{"formula": "orthorhombic La₂Cu₂O₅", "sg": "Pbam", "case": "Zn_Cu defect, on 1 of 8 sublattice sites", "xc": "HSE06", "near-Fermi-level density of states (DOS, window half-width ≈ 0.4 eV) [states/eV per atom]": 0.164}
{"formula": "tetragonal V₄Fe₄Ir₅", "sg": "I4/m", "xc": "r²SCAN", "near-Fermi-level density of states (DOS, window half-width ≈ 0.4 eV) [states/eV per atom]": 0.921}
{"formula": "trigonal Sc₂C", "sg": "P-3m1", "case": "Ca_Sc defect, on 1 of 18 sublattice sites", "xc": "PBEsol", "near-Fermi-level density of states (DOS, window half-width ≈ 0.4 eV) [states/eV per atom]": 0.801}
{"formula": "FeSi-type PdAl", "case": "W_Pd defect, on 1 of 16 sublattice sites", "xc": "WC", "near-Fermi-level density of states (DOS, window half-width ≈ 0.4 eV) [states/eV per atom]": 0.344}
{"formula": "cubic HfB₁₂", "sg": "Fm-3m", "case": "Ga_B defect, 2.08% Ga-doped", "xc": "HSE06", "near-Fermi-level density of states (DOS, window half-width ≈ 0.4 eV) [states/eV per atom]": 0.100}
{"formula": "monoclinic La₃Cu₂Zn₇", "sg": "C2/m", "case": "Au_Cu defect, on 1 of 6 sublattice sites", "xc": "r²SCAN", "near-Fermi-level density of states (DOS, window half-width ≈ 0.4 eV) [states/eV per atom]": 0.562}
{"formula": "hexagonal Ta₂W₃C₅", "sg": "P-6m2", "xc": "LDA (VWN)", "near-Fermi-level density of states (DOS, window half-width ≈ 0.4 eV) [states/eV per atom]": 0.421}
{"formula": "rhombohedral Sc₄Ir₃Ag", "sg": "R-3m", "xc": "r²SCAN", "near-Fermi-level density of states (DOS, window half-width ≈ 0.4 eV) [states/eV per atom]": 0.447}
{"formula": "orthorhombic WTi₂VO₈", "sg": "Cmmm", "case": "N_O defect (next to 2 Ti and 1 V), on 1 of 16 sublattice sites", "xc": "HSE06", "remark": "not the ground state", "near-Fermi-level density of states (DOS, window half-width ≈ 0.4 eV) [states/eV per atom]": 0.146, "spin polarization P close to the Fermi level [%]": 62.25, "net spin magnetization integrated over the cell [μ_B]": 5, "highest spin magnetic moment among all atomic sites [μ_B]": 1.761}
{"formula": "orthorhombic Au₂Cu₃Zn₃", "sg": "Pmmm", "xc": "N12", "near-Fermi-level density of states (DOS, window half-width ≈ 0.4 eV) [states/eV per atom]": 0.271}
{"formula": "orthorhombic ordered Sn₀.₆Ge₀.₄", "sg": "F222", "xc": "r²SCAN", "near-Fermi-level density of states (DOS, window half-width ≈ 0.4 eV) [states/eV per atom]": 0.063}
{"formula": "tetragonal ordered BaMg₀.₇₅Zn₀.₂₅", "sg": "P4/mmm", "xc": "r²SCAN", "near-Fermi-level density of states (DOS, window half-width ≈ 0.4 eV) [states/eV per atom]": 0.898}
{"formula": "Hf2TiSSe5", "sg": "P3m1", "xc": "rVV10", "near-Fermi-level density of states (DOS, window half-width ≈ 0.4 eV) [states/eV per atom]": 0.211}
{"formula": "A15 V3Ir", "sg": "Pm-3n", "case": "Pb substituting for V, 1 in 24", "xc": "AM05", "near-Fermi-level density of states (DOS, window half-width ≈ 0.4 eV) [states/eV per atom]": 0.860}
{"formula": "Pt2B", "sg": "P63/mmc", "xc": "rev-vdW-DF2", "near-Fermi-level density of states (DOS, window half-width ≈ 0.4 eV) [states/eV per atom]": 0.494}
{"formula": "rhombohedral CaScS₂", "sg": "R-3m", "case": "V_Sc (q = 0) defect, calculated in a cell of 28 atoms", "xc": "TASK", "near-Fermi-level density of states (DOS, window half-width ≈ 0.4 eV) [states/eV per atom]": 0.345}
{"formula": "orthorhombic Ba₃LaTe₄", "sg": "Cmmm", "case": "Ca_Ba defect (site 1 of 2), on 1 of 12 sublattice sites", "xc": "r²SCAN+D3(BJ)-ATM+SOC", "near-Fermi-level density of states (DOS, window half-width ≈ 0.4 eV) [states/eV per atom]": 0.449}
{"formula": "tetragonal ordered Ba₀.₅Ca₀.₅Au", "sg": "P4/mmm", "case": "Zr_Ca defect, on 1 of 8 sublattice sites", "xc": "HSE06", "near-Fermi-level density of states (DOS, window half-width ≈ 0.4 eV) [states/eV per atom]": 0.603}
{"formula": "cubic MgLi₃", "sg": "Pm-3m", "case": "Pb_Li defect, on 1 of 24 sublattice sites", "xc": "LDA", "near-Fermi-level density of states (DOS, window half-width ≈ 0.4 eV) [states/eV per atom]": 0.420}
{"formula": "tetragonal Sc₅Pd₂Au", "sg": "I4/mcm", "case": "Hf_Sc defect (12-fold site), on 1 of 20 sublattice sites", "xc": "HSE06", "near-Fermi-level density of states (DOS, window half-width ≈ 0.4 eV) [states/eV per atom]": 0.722}
{"formula": "rhombohedral Cr₃GaN", "sg": "R-3m", "xc": "PBEsol", "near-Fermi-level density of states (DOS, window half-width ≈ 0.4 eV) [states/eV per atom]": 1.044}
{"formula": "Pd3Ni5Ge4", "sg": "Pm", "xc": "HSE06", "near-Fermi-level density of states (DOS, window half-width ≈ 0.4 eV) [states/eV per atom]": 0.335}
{"formula": "Ca6Pt2Au", "sg": "P-31m", "xc": "OFR2", "near-Fermi-level density of states (DOS, window half-width ≈ 0.4 eV) [states/eV per atom]": 0.523}
{"formula": "hexagonal TiMoS₂Te₂", "sg": "P-6m2", "case": "Te_Ti (q = 0) defect, calculated in a cell of 24 atoms", "xc": "r²SCAN+D3(BJ)", "near-Fermi-level density of states (DOS, window half-width ≈ 0.4 eV) [states/eV per atom]": 0.455, "net spin magnetization integrated over the cell [μ_B]": 0.009, "highest spin magnetic moment among all atomic sites [μ_B]": 0.001}